Crystal & Space group & System & Functional & Remark & Result \\
\hline
antiferrodistortive strontium titanate & - & Tc$_{\mathrm{Ti}}$, charge +1, spin 1, about C1 symmetry, nucleus: Ti with 6 O at 1.89 to 2.01 Å, 3.91 Å from the atom with the most spin & r²SCAN on HSE06 geometries & some of the distortion may be the host's own & net spin on the atom (in its Voronoi cell) 0.024 electrons \\
zinc-blende GaAs & F-43m & interstitial Ta, charge +2, spin 3/2, about Td symmetry, nucleus: Ga with 4 As at 2.37 to 2.54 Å and 1 Ta at 2.68 Å, 2.68 Å from the atom with the most spin, mean of 4 alike & DD-PBE0 on HSE06 geometries & - & net spin on the atom (in its Voronoi cell) 0.061 electrons \\
4H-silicon carbide & P6$_{3}$mc & Si$_{\mathrm{C}}$–F$_{\mathrm{i}}$ center, 4H polytype, charge 0, spin 1/2, on the hexagonal site of C, about Cs symmetry, nucleus: Si with 3 C at 1.84 to 1.86 Å and 1 Si at 2.24 Å, 2.24 Å from the atom with the most spin & DD-PBE0 on HSE06 geometries & this charge is never the stable one & net spin on the atom (in its Voronoi cell) 0.211 electrons \\
alpha-alumina & - & Y$_{\mathrm{Al}}$–Zn$_{\mathrm{Al}}$ center, charge 0, spin 1/2, about C1 symmetry, nucleus: Y with 8 O at 2.07 to 3.04 Å, part of the defect, 4.19 Å from the atom with the most spin & HSE & - & net spin on the atom (in its Voronoi cell) 0.007 electrons; net s spin on the atom (in its PAW sphere) 0.001 electrons; net p spin on the atom (in its PAW sphere) 0.011 electrons; net d spin on the atom (in its PAW sphere) 0.008 electrons; net f spin on the atom (in its PAW sphere) 0.002 electrons \\